Calculations on the (111) surface of Ag (Fm-3m) (21.5 Å film) with SCC-DFTB (tight binding) yield a surface energy of 1.1 J/m2. Experimentally, Ag (Fm-3m) has a mean surface energy of 1.13 J/m² (solid-vapor).